Computed values

Compound & Symmetry & System & Functional & Remark & Shortest W–O bond length, q = +1 [angstrom] & off-center distance of the W dopant, charge state +1 [angstrom] \\
\hline
tetragonal PbTiO3 & P4mm & W on Ti's site & r2SCAN meta-GGA & this charge state isn't settled & 1.76 & 0.17 \\